Computed values

Ga4GeSb2Te (No. 121) by DFT-r2SCAN → mean atomic volume 27.7 Å^3/atom
YMg3Rh (Cmcm) by DFT-r2SCAN → mean atomic volume 26.3 Å^3/atom
Sn3BaS4 (No. 14) by r²SCAN+rVV10 → mean atomic volume 26.4 Å^3/atom
Bi2Pt2Cs (No. 139) by r²SCAN+rVV10 → mean atomic volume 30.3 Å^3/atom